* bare anatase-phase TiO2 (101) substrate, O atom (bonded to H and C; donating an H bond to O) of intact adsorbed HCOOH, adsorption density 0.86 nm⁻²: HSE06 ΔSCF on r2SCAN+rVV10 geometries (remark: not checked against measurements) O 1s CLS vs. gaseous HCOOH (O site bonded to H and C) -1.52 eV
* AlN(0001) with 3/4 ML NH2 and 1/4 ML NH3 on the top-layer Al atoms, reaction N-H* + MoOCl4 → N-MoCl4(OH)*, 1.00 nm² supercell: HSE06-D3(BJ)//r2SCAN+rVV10 (remark: r2SCAN+rVV10 missed its lab check on barriers; other bonds change too; the polar slab has an unscreened field) apparent activation energy relative to the separated reactants 0.07 eV
* formation of cyclo[CH(SiI2)CHCHCHCH]* and I* from cyclo[CH(SiI3)CHCHCHCH]* on the CoSi(100) facet with Co/Si termination: rev-vdW-DF2 (remark: not checked against measurements; a bond is so stretched that an adsorbate may be little more than its pieces) ΔE of reaction with adsorbates at infinite separation -2.06 eV
* gaseous tetrakis(diethylamido)hafnium (Hf(NEt2)4), C atom (bonded to 2 H, N and C; one of 8 alike), single molecule in vacuum: r2SCAN+rVV10 carbon–hydrogen bond length 1.10 Å, carbon–nitrogen bond length 1.46 Å, bonded C–C distance 1.53 Å
* Si (Fd-3m), in shear on (110) along [1-10], other stresses relaxed: r2SCAN min. phonon freq. (28% shear strain, small-supercell q-points, excl. Γ acoustic modes, imaginary if < 0) 3.51 THz
* tetragonal (P42/nmc) phase of ZrO2 doped with Ga on 6.25% of cation sites, with 1.56% of the O sites vacant for charge compensation, epitaxially strained to the (111) plane of the polar phase at +3% biaxial strain, in its own lowest-energy orientation, single Zr30Ga2O63 SQS: r2SCAN (remark: not checked against measurements; the tetragonal cell is distorted, and is tetragonal only on average) pseudocubic short-axis length 5.129 Å, median of the three pseudocubic lattice parameters 5.142 Å, longest pseudocubic lattice constant 5.282 Å
* a-In–Ga–Zn–O with cation ratio In:Ga:Zn = 1:1:2, O atom (bonded to 1 Ga and 2 Zn; 2.93 Å from the defect) at an O vacancy holding one H (charge -1; as H on metal; the missing O was bonded to 2 Ga and 1 Zn; nearest metals In at 1.8 Å, Zn at 2.1 Å, Ga at 2.7 Å, In at 3.0 Å and Ga at 3.1 Å): HSE06 on r2SCAN geometries (remark: such values missed their lab check; a learned potential made the glass; it may ionize in a larger cell; metals trap two of the electrons, and in HSE06 such forms are almost never as stable as charge +1; the sign means little, as η is near 1) NQCC C_Q for ¹⁷O -4.40 MHz
* NH3* → NH2* + H* on Mo(110) already carrying 10.7 × 10¹⁴ O adatoms/cm², surface cell area 1.12 nm²: r2SCAN+rVV10//rev-vdW-DF2 (remark: the same calculation in rev-vdW-DF2 missed its lab check on clean surfaces' barriers; the layer rearranges into a lower form than its reference; the layer has a lower arrangement that the search missed; the barrier may be too high, as the path starts above the reactants' lowest state) activation barrier for the back reaction starting from separately adsorbed products 1.60 eV
* R3m-phase InGaZnO4 doped on the In site at W/(W + In) = 11.1 at.% (1.4×10²¹ W atoms/cm³), Ga and Zn on separate crystal planes, periodically arranged neutral dopants, cell fixed to the undoped r2SCAN one, site point group m, spin-orbit interaction omitted: LAK on r2SCAN geometries (remark: the same calculation in HSE06 missed its lab check; dopant states pin the Fermi level, so the carrier count is an estimate) c-axis optical effective mass of the undoped host at the same electron density in the rigid-band approximation 0.359 m₀, in-plane (⊥ c) electron optical mass for the rigid-band host at equal carrier concentration 0.356 m₀
* amorphous SiO2 with 4.1 OH per nm², reaction O-H* + AlMe2(OiPr) → O-AlMe2* + iPrOH (AlMe2(OiPr) = isopropoxodimethylaluminium), 1.45 nm² cell: HSE06-D3(BJ)//r2SCAN+rVV10 (remark: not checked against measurements; one patch of a glass that a learned potential made; the slab has a lower form) energy change of reaction from isolated reactants to adsorbed products -2.04 eV, reaction energy from the separated reactants to the separated products -1.17 eV, energy cost of desorbing the volatile by-product 0.87 eV
* WN (tungsten mononitride) (#221), Si dopant on a N site: r2SCAN (remark: not checked against measurements) dissolution energy of Si with bulk Si and N2 as reference states 2.63 eV
* alpha-gallium mononitride, Ag dopant on a Ga site, spin magnetic moments of 3 and 2 μB in charge states +1 and 0, respectively: HSE06 (remark: such energies were too low in their lab check) vertical PL energy, conduction band electron captured by the defect at q = +1 2.17 eV, E_abs for electron photoemission to the conduction band from q = 0 (vertical) 2.90 eV, vertical emission energy for radiative capture of a hole by the defect in charge state 0 0.31 eV, vertical optical ionization energy, hole to the valence band, initial charge state +1 1.04 eV
* solid Ti(C7H7)(C5H5) (C7H7 has SMILES C1=CC=C[CH-]C=C1), molecular crystal, space group Pnma, 4 formula units per primitive cell, hypothetical packing copied from the Zr analogue: rev-vdW-DF2 (remark: this method missed its lab check on differences between like compounds; melting and decomposition are ignored; this method overstates metal-organics' vapor pressures, on average over tenfold; this functional's sublimation energies depend on the pseudopotentials) common logarithm of the equilibrium vapor pressure in Pa at 25 °C -2.2, common logarithm of the equilibrium vapor pressure in Pa at 75 °C 0.2, common logarithm of the equilibrium vapor pressure in Pa at 125 °C 2.0, common logarithm of the equilibrium vapor pressure in Pa at 175 °C 3.4, sublimation temperature T_sub at a vapour pressure of 1 mmHg 402 K
* clean (110) surface of tungsten, MoO2Cl2 adsorbed on a full inhibitor layer of aniline (bound by aniline → C6H6N* + ½ H2; 2.0 per nm²), less one molecule per cell,, 1.48 nm² supercell: r2SCAN+rVV10 (remark: not checked against measurements) E_ads of the molecule (negative = bound) -4.99 eV
* decomposition of CH2NCH2* into CH2NCH* and H* over the Mo/Si-terminated (110) facet of MoSi2 in its tetragonal phase: rev-vdW-DF2 (remark: not checked against measurements) ΔE of reaction with adsorbates at infinite separation 0.15 eV
* amorphous InGaZnO4 with a low mass density of 5.53 g cm⁻³, O atom (bonded to 1 In and 2 Ga at 1.87 to 2.11 Å), undefected host, quenched structure no. 7: r2SCAN with semicore states (remark: such values missed their lab check; a learned potential made the glass) NQCC C_Q for ¹⁷O 5.99 MHz
* clean (111) surface of copper, reaction acetone → C3H5O* + H* (by C-H scission), 0.88 nm² surface unit cell, gas-phase pressure of 10 Pa: transition-state theory on rev-vdW-DF2//r2SCAN+rVV10 (remark: this method missed its lab check on sticking probabilities) Arrhenius activation energy at 250 °C, relative to the adsorbed state 0.82 eV, log10 of the first-order rate constant for reaction of the adsorbed species, in s⁻¹, at 250 °C 3.5, log10 of the rate constant of the reverse reaction in s⁻¹ at 250 °C 7.7, decadic logarithm of the reaction probability per incident molecule at 250 °C -9.1
* the gas-phase ion-pair formation e⁻ + AlMe3(OMe2) → AlMe3⁻ + Me2O⁺ + e⁻: ωB97M-V//ωB97X-D3(BJ) (remark: not checked against measurements) reaction threshold energy from thermochemistry at 0 K 10.76 eV
* (10-14) surface of MgCl2, reaction Mg(Me2amd)* + Cl* + H(Me2amd)(g) → Mg(Me2amd)2* + HCl(g) (Me2amd = N,N'-dimethylacetamidinate) at a top Mg atom (originally bonded to 5 Cl), 1.56 nm² surface cell: r2SCAN+rVV10 (remark: not checked against measurements) ΔE_rxn for the ligand-uptake step 0.49 eV
* the gas-phase ion-pair formation e⁻ + BMe(NMe2)2 → B(NMe2)2⁺ + CH3⁻ + e⁻: B2GP-PLYP-D3(BJ)//ωB97X-D3(BJ) (remark: not checked against measurements) reaction threshold energy from thermochemistry at 0 K 9.07 eV
* amorphous Ta2O5 with 4.7 OH per nm², reaction [C2H5O]* + MoO2Cl2 → Cl* + [C2H5O]MoO2Cl at a full inhibitor layer of ethanol (bound by EtOH + OH* → C2H5O* + H2O; 4.7 per nm²), less one molecule per cell,, 1.27 nm² cell: ωB97M-V//r2SCAN+rVV10 (remark: not checked against measurements; one patch of a glass that a learned potential made; the slab has a lower form) reaction energy from the separated reactants to the separated products 0.21 eV
* M-phase (P21/c) ZrO2 (-101) film with 7 layers of metal ions and vacuum on both sides, pristine surface: LDA on r2SCAN+rVV10 geometries (remark: not checked against measurements) surface energy (mean of both faces) 1.50 J m⁻², relative energy with the bulk monoclinic (P21/c) phase set to zero 471.8 meV per cation, vacuum-level difference ΔE_vac between the two sides (absolute value) 0.00 eV
* initially bare wurtzite ZnO(10-10) slab with 1.5 adsorbed HCl per nm², reaction HCl(g) → HCl(surface, split or whole), 1.34 nm² surface cell: HSE06//r2SCAN+rVV10 (remark: not checked against measurements) average reaction energy from zero to this coverage -2.18 eV, average ΔE of reaction over the coverage range from 0.7 per nm² to the present coverage -2.36 eV
* Gd-doped wurtzite AlN with Gd on 16.7% of cation sites, (0001) thin film under -1% biaxial strain, one quasirandom Al40Gd8N48 supercell: r2SCAN+rVV10 mean basal-plane Born effective charge of Al (⊥ c) 2.59 e, average cc component of the Born effective charge tensor of Al 2.70 e, mean basal-plane Born effective charge of Gd (⊥ c) 3.24 e, average cc component of the Born effective charge tensor of Gd 3.40 e, mean basal-plane Born effective charge of N (⊥ c) -2.70 e, average cc component of the Born effective charge tensor of N -2.82 e
* the gas-phase dissociation SiMeF2 → SiF2 + CH3: CCSD(T)//ωB97X-D3(BJ) (remark: not checked against measurements) D_0 1.75 eV
* the gas-phase reaction HF + Si(OH)(OSiH3)3 → H2O + SiF(OSiH3)3, second reactant: a molecular model of a lone silanol; surface modeled: silica: r2SCAN-D4//ωB97X-D3(BJ) (remark: not checked against measurements) enthalpy of reaction at 298 K -40.6 kJ mol⁻¹
* B2 RuAl (Pm-3m), Pd on Al's site: PBEsol (remark: not checked against measurements) diagonal component of the isotropic elastic dipole tensor, P_11 = P_22 = P_33 (positive for lattice expansion) 3.2 eV
* asymmetric 43.2° grain boundary (5 -8 4)/(-10 -2 1) (Σ35) in CsCl-type NiAl: r2SCAN (remark: not checked against measurements; may depend on the cell's size) grain boundary energy per unit area 1.22 J m⁻²
* the gas-phase dissociative electron attachment e⁻ + SiCl(OMe)3 → Si(OMe)3⁻ + Cl: B2GP-PLYP-D3(BJ)//ωB97X-D3(BJ) (remark: not checked against measurements) reaction threshold energy from thermochemistry at 0 K 3.81 eV
* bare TiN(100), reaction HBpin → C6H12BO2* + H* (by C-H scission, with the H going to the surface's N; HBpin = pinacolborane), 1.16 nm² cell, gas at 10 Pa: transition-state theory on r2SCAN+rVV10 (remark: this method missed its lab check on sticking probabilities; with estimated vibrations) log10 of the forward prefactor in s⁻¹ at 250 °C, with the adsorbed state as the initial state 14.0, log10 of the first-order rate constant for reaction of the adsorbed species, in s⁻¹, at 250 °C 1.1
* Si3N4/Si(111), N atom (bonded to 3 Si at 1.72 to 1.79 Å; 0.0 Å from the defect's centre; 5.1 Å into the amorphous Si3N4 from the interface) at an N dangling bond (backed by three Si) (charge -1; 5.1 Å into the amorphous Si3N4 from the interface) in a stack: PBEsol ΔSCF on HSE06 geometries (remark: atoms' shifts narrowly missed their lab check; one small model of the interface) ΔBE(N 1s) vs. the interior mean of defect-free amorphous Si3N4 -0.60 eV, N 1s ΔBE (initial-state part, ref. mean BE inside a-Si3N4 without the defect) -0.53 eV, core-hole screening part of the nitrogen 1s XPS peak shift from the mean position inside the defect-free amorphous Si3N4 layer -0.07 eV
* β-Si3N4 (P63/m), Si on N's site next to a vacancy of N, charge +1, spin 1/2, on the N site with 3 Si at a mean 1.73 Å and the N site with 3 Si at a mean 1.74 Å, about C1 symmetry: HSE06 net spin magnetization summed over all N sites 0.29 electrons, net spin magnetization summed over all Si sites 0.71 electrons